Simulation summary

* monoclinic HfO<sub>2</sub>, manganese at the hafnium position (Mn<sub>Hf</sub>), charge -1, spin 2, about C1 symmetry, nucleus: O with 1 Mn at 1.93 Å and 2 Hf at 2.04 to 2.05 Å, 1.93 Å from the atom with the most spin: hybrid DFT (HSE06) isotropic part of the ¹⁷O hyperfine tensor -0.30 MHz, ¹⁷O anisotropic hfi parameter (A∥ − a)/2 2.12 MHz, e²qQ/h for ¹⁷O -2.93 MHz, η<sub>EFG</sub> 0.54, site spin magnetisation (Voronoi-cell integration) -0.017 electrons, net s-electron spin within the atom's projector augmented-wave sphere -0.001 electrons
* quartz (SiO<sub>2</sub>) in P3<sub>2</sub>21, copper-aluminum pair (Cu<sub>i</sub>–Al<sub>Si</sub>), charge -1, spin 1/2, about C2 symmetry, nucleus: O with 2 Si at 1.60 to 1.72 Å, 2.54 Å from the atom with the most spin, mean of 2 alike: hybrid DFT (HSE06) (remark: this charge is never the stable one) isotropic part of the ¹⁷O hyperfine tensor -120 MHz, ¹⁷O anisotropic hfi parameter (A∥ − a)/2 -24.3 MHz, e²qQ/h for ¹⁷O -4.53 MHz, η<sub>EFG</sub> 0.48, site spin magnetisation (Voronoi-cell integration) 0.153 electrons, net s-electron spin within the atom's projector augmented-wave sphere 0.013 electrons